Simulation summary

Compound  Case  Functional  Shortest bond between an Cu atom of the adsorbate and an Cu atom of the surface [Å]  Closest Cu(ads)–Al(surf) contact [Å]  Closest O(ads)–Al(surf) contact [Å]  Closest C(ads)–Al(surf) contact [Å]  r_max(O–C), adsorbate-internal bonds [Å]  Length of the longest C-C bond within the adsorbed species [Å]
Cu(hfac) adsorbed on Al/Cu-terminated η2-CuAl(001) (axes b < c < a)  hfac: hexafluoroacetylacetonate  rev-vdW-DF2  2.46  2.49  1.78  2.18  1.43  1.53